Calculated properties

Q: What does harmonic transition-state theory on rev-vdW-DF2 give for the reaction Ni(Me-amd)2* → Ni(CH3NC(CH3)NCH2)(Me-amd)* + H* on Al/Ni-terminated NiAl(110) precovered with 1.8 CH3CH(CH2)CH3 per nm² (1.64 nm² cell, Me-amd: N,N'-dimethylacetamidinate) (remark: this method missed its lab check on clean surfaces' barriers; may be too fast, as any rise to the separated fragments isn't counted)?
A: The log10 of the forward rate constant in s⁻¹ at 200 °C is 4.2, the log10 of the forward rate constant in s⁻¹ at 300 °C is 5.6, the log10 of the forward rate constant in s⁻¹ at 400 °C is 6.7 and the base-10 logarithm of the reaction probability per incident gas molecule at 300 °C, if not blocked by the layer is 0.0.

Task: estimate the harmonic transition-state theory on rev-vdW-DF2 result for the loss of one H atom from adsorbed CH₃CH₂CH₂CH₂ to the Ir(100) surface, leaving CH₃CH₂CH₂CH* and H* (remark: this method missed its lab check on barriers).
Answer: log10 of the forward rate constant in s⁻¹ at 200 °C 11.9, log10 of the forward rate constant in s⁻¹ at 300 °C 12.2, log10 of the forward rate constant in s⁻¹ at 400 °C 12.3 and log10 of the backward rate constant in site⁻¹ s⁻¹ at 300 °C and unit coverages 7.7

Q: What does harmonic transition-state theory on RPBE//rev-vdW-DF2 give for the reaction RhCl(CO)2* → RhCl(CO)* + CO* on Rh(100) (remark: it probably has a faster way to split)?
A: The log10 of the forward rate constant in s⁻¹ at 200 °C is 12.4, the log10 of the forward rate constant in s⁻¹ at 300 °C is 12.4, the log10 of the forward rate constant in s⁻¹ at 400 °C is 12.5, the log10 of the backward rate constant in site⁻¹ s⁻¹ at 300 °C and unit coverages is 8.8 and the log10 of the probability of reaction per surface impingement from the gas at 300 °C is 0.0.

Q: What does harmonic transition-state theory on optB88-vdW//rev-vdW-DF2 give for the reaction H₂O* → OH* + H* on Ru(0001) precovered with 1.3 hfac per nm² (1.59 nm² cell, hfac: hexafluoroacetylacetonate) (remark: the same calculation in rev-vdW-DF2 missed its lab check on clean surfaces' barriers; the barrier may be too high, as the path starts above the reactants' lowest state)?
A: The log10 of the forward rate constant in s⁻¹ at 200 °C is 0.9, the log10 of the forward rate constant in s⁻¹ at 300 °C is 3.2, the log10 of the forward rate constant in s⁻¹ at 400 °C is 4.8 and the log10 of the backward rate constant in site⁻¹ s⁻¹ at 300 °C and unit coverages is 1.2.

Task: estimate the harmonic transition-state theory on optB88-vdW//rev-vdW-DF2 result for the reaction SiHCl3* → SiCl3* + H* on Si-terminated C54-TiSi2(111) precovered with 3.9 (Cp) per nm² (surface cell area 1.82 nm²) (remark: the same calculation in rev-vdW-DF2 missed its lab check on clean surfaces' barriers; the layer has a lower arrangement that the search missed; DFT didn't follow the whole path; the saddle is mainly another motion than the bond's breaking; may be too fast, as any rise to the separated fragments isn't counted).
Answer: log10 of the forward rate constant in s⁻¹ at 200 °C -5.6, log10 of the forward rate constant in s⁻¹ at 300 °C -2.6, log10 of the forward rate constant in s⁻¹ at 400 °C -0.4 and base-10 logarithm of the reaction probability per incident gas molecule at 300 °C, if not blocked by the layer -14.2

Task: estimate the harmonic transition-state theory on r2SCAN+rVV10//rev-vdW-DF2 result for the reaction SiH2* → SiH* + H* on Co/Si-terminated CoSi2(110) (remark: the same calculation in rev-vdW-DF2 missed its lab check on barriers; the saddle has no imaginary mode on a rigid slab).
Answer: log10 of the forward rate constant in s⁻¹ at 200 °C 13.0, log10 of the forward rate constant in s⁻¹ at 300 °C 13.1, log10 of the forward rate constant in s⁻¹ at 400 °C 13.1 and log10 of the backward rate constant in site⁻¹ s⁻¹ at 300 °C and unit coverages 8.3

Q: What does harmonic transition-state theory on r2SCAN+rVV10//rev-vdW-DF2 give for the reaction Pt(CH3)2(cod)* + O* → Pt(cyclo[CH2CH2CHCHCH2CHCHCH])(CH3)2* + OH* on Pt(111) (cod: 1,5-cyclooctadiene) (remark: the same calculation in rev-vdW-DF2 missed its lab check on barriers)?
A: The log10 k_fwd (s⁻¹ per site, unit coverages) at 200 °C is 3.1, the log10 k_fwd (s⁻¹ per site, unit coverages) at 300 °C is 5.0 and the log10 k_fwd (s⁻¹ per site, unit coverages) at 400 °C is 6.3.

Q: What does harmonic transition-state theory on RPBE//rev-vdW-DF2 give for the reaction Al(N(CH3)2)3* → Al(N(CH3)2)2* + N(CH3)2* on Al-terminated θ-CuAl2(001) precovered with 2.2 dmap per nm² (1.83 nm² cell, dmap: 1-dimethylamino-2-propoxide) (remark: the layer rearranges into a higher form than its reference, and a lower one may exist; the surface itself rearranges; may be too fast, as any rise to the separated fragments isn't counted; the reactant is unbound in this method, so this means little)?
A: The log10 of the forward rate constant in s⁻¹ at 200 °C is 0.1, the log10 of the forward rate constant in s⁻¹ at 300 °C is 2.3 and the log10 of the forward rate constant in s⁻¹ at 400 °C is 3.9.